Calculated properties

formula; space group; method; remark; energy relative to the composition-weighted average of Ba3GeO5 and Ba3GeS5 in their P-43m forms [meV per atom]
Ba3GeS3O2; Cmm2; HSE06; doubtful: it includes the strain energy of another functional's geometry; 10.22